Calculated properties

the Pd-Au-In compound PdAuIn$_{2}$ (space group P-3m1) was studied in DFT (r2SCAN), where its energy of formation equals -0.41 eV/atom.

Within hybrid DFT (HSE06), Cd$_{4}$Zn$_{2}$Se$_{5}$Te (space group Cm) is found to have an energy of formation of -0.75 eV/atom.

Within DFT (r2SCAN), CsLaTe$_{2}$O$_{8}$ (space group P-3m1) is found to have an energy of formation of -1.69 eV/atom.

Within DFT (LDA), Rb$_{2}$SeO$_{2}$F$_{4}$ (space group I4/mmm) is found to have an energy of formation of -2.06 eV/atom.

TaAu2 (space group I4/mmm) was studied in r2SCAN+rVV10, where its energy of formation equals 0.02 eV/atom.

Within PET-OMat-S+D3(BJ) (machine-learned potential), Cu2ZrCl6 (space group R-3) is found to have an energy of formation of -1.40 eV/atom.

Within DFT (LDA), the magnesium tin zinc oxide MgSnZn$_{3}$O$_{5}$ (space group Imm2) is found to have an energy of formation of -1.75 eV/atom.

the rubidium copper phosphide RbCu$_{4}$P$_{3}$ (space group R-3m) was studied in r2SCAN+D3(BJ)-ATM, where its energy of formation equals -0.16 eV/atom.

Within LAK, Ti$_{8}$CN (space group Fm-3m) is found to have an energy of formation of -0.53 eV/atom.

Within MS-PBEl, ordered RhZn$_{0.5}$Mg$_{0.5}$ (space group P4/mmm) is found to have an energy of formation of -0.40 eV/atom.

KYIn$_{2}$I$_{3}$Cl$_{3}$ (space group P1) was studied in hybrid DFT (HSE06), where its energy of formation equals -1.53 eV/atom.

Within DFT (r2SCAN), the titanium tantalum molybdenum silicide Ti$_{2}$TaMoSi$_{4}$ (space group Pmm2) is found to have an energy of formation of -0.34 eV/atom.